Q: What does r2SCAN+rVV10 give for C3H6KO7P (P2_12_12_1, orthorhombic)?
A: The mean Bader basin volume (K) is 20.1 Å³, the mean Bader basin volume (H) is 3.6 Å³, the mean Bader basin volume (C) is 6.2 Å³, the mean Bader basin volume (P) is 2.9 Å³ and the mean Bader basin volume (O) is 17.1 Å³.

Q: What does r²SCAN give for C1 S1 V2 (R-3m, rhombohedral)?
A: The mean Bader basin volume (V) is 8.5 Å³, the mean Bader basin volume (C) is 11.2 Å³ and the mean Bader basin volume (S) is 17.9 Å³.

Task: estimate the r2SCAN+rVV10 result for KCuAu2S2 (C2/m).
Answer: mean Bader basin volume (K) 21.8 Å³, mean Bader basin volume (Cu) 15.7 Å³, mean Bader basin volume (Au) 28.2 Å³ and mean Bader basin volume (S) 25.4 Å³

Q: What does r²SCAN give for Hf4C3N (Pm-3m)?
A: The mean Bader basin volume (Hf) is 11.0 Å³, the mean Bader basin volume (C) is 13.8 Å³ and the mean Bader basin volume (N) is 12.5 Å³.

Task: estimate the r2SCAN+rVV10 result for K2 S6 Sc2 Sn1 (C2/m, monoclinic).
Answer: mean Bader basin volume (K) 21.4 Å³, mean Bader basin volume (Sc) 10.1 Å³, mean Bader basin volume (Sn) 14.4 Å³ and mean Bader basin volume (S) 31.2 Å³

Q: What does r²SCAN give for Au1 O6 Sr1 Te1 (C2, monoclinic)?
A: The mean Bader basin volume (Sr) is 17.9 Å³, the mean Bader basin volume (Au) is 14.4 Å³, the mean Bader basin volume (Te) is 8.7 Å³ and the mean Bader basin volume (O) is 15.2 Å³.

Q: What does r²SCAN give for Hg2 Na3 (P4_2/mnm, tetragonal)?
A: The mean Bader basin volume (Na) is 11.7 Å³ and the mean Bader basin volume (Hg) is 50.1 Å³.

Task: estimate the r²SCAN result for Fe4 Ga1 Sb12 (Im-3, cubic).
Answer: mean Bader basin volume (Fe) 13.5 Å³, mean Bader basin volume (Ga) 22.0 Å³ and mean Bader basin volume (Sb) 26.3 Å³

Task: estimate the r²SCAN result for W6Mo3Cr (P21/m).
Answer: mean Bader basin volume (W) 16.4 Å³, mean Bader basin volume (Mo) 14.8 Å³ and mean Bader basin volume (Cr) 11.2 Å³

Q: What does r²SCAN give for Ir2 Rh1 Y3 Zn3 (P-62m, hexagonal)?
A: The mean Bader basin volume (Y) is 14.7 Å³, the mean Bader basin volume (Rh) is 22.4 Å³, the mean Bader basin volume (Ir) is 27.7 Å³ and the mean Bader basin volume (Zn) is 15.9 Å³.

Task: estimate the r2SCAN+U result for Ca1 Cr1 F1 Mg1 O4 (C2/c, monoclinic).
Answer: mean Bader basin volume (Ca) 12.1 Å³, mean Bader basin volume (Mg) 4.5 Å³, mean Bader basin volume (Cr) 7.5 Å³, mean Bader basin volume (O) 15.1 Å³ and mean Bader basin volume (F) 13.0 Å³

Task: estimate the r²SCAN result for Ca3Ir4Ga4 (I-43m).
Answer: mean Bader basin volume (Ca) 14.7 Å³, mean Bader basin volume (Ir) 25.5 Å³ and mean Bader basin volume (Ga) 18.8 Å³

Q: What does r²SCAN give for In1 N1 Ti1 Zr1 (P-3m1, trigonal)?
A: The mean Bader basin volume (Zr) is 14.7 Å³, the mean Bader basin volume (Ti) is 10.6 Å³, the mean Bader basin volume (In) is 26.2 Å³ and the mean Bader basin volume (N) is 12.3 Å³.

Q: What does r2SCAN+rVV10 give for Ce1 Cl6 Tl2 (P2_1/c, monoclinic)?
A: The mean Bader basin volume (Tl) is 31.2 Å³, the mean Bader basin volume (Ce) is 17.2 Å³ and the mean Bader basin volume (Cl) is 31.3 Å³.

Task: estimate the r²SCAN result for Ir3 Sc2 Ti1 (Cmmm, orthorhombic).
Answer: mean Bader basin volume (Sc) 9.5 Å³, mean Bader basin volume (Ti) 8.9 Å³ and mean Bader basin volume (Ir) 22.9 Å³

Task: estimate the r2SCAN+rVV10 result for BaCu2SnSe3S (P1).
Answer: mean Bader basin volume (Ba) 27.2 Å³, mean Bader basin volume (Cu) 17.3 Å³, mean Bader basin volume (Sn) 19.4 Å³, mean Bader basin volume (Se) 32.4 Å³ and mean Bader basin volume (S) 27.0 Å³